Computed values

Crystal  Space group  Case  Functional  Nearest-neighbour distance of B in the bulk, charge state 0 [Å]  q_Löwdin(B), bulk, defect charge 0 [e]  Relaxation volume in the bulk, charge state 0 [Å3]
gallium monoarsenide  F-43m  substitutional B on the Ga site at the As-core 90° Shockley partial, Burgers vector 1/6⟨112⟩, line along ⟨110⟩, glide plane (111), core structure: glide set, with the double-period reconstruction, one defect per 16.0 Å of line  r²SCAN  2.17  -0.37  -21.4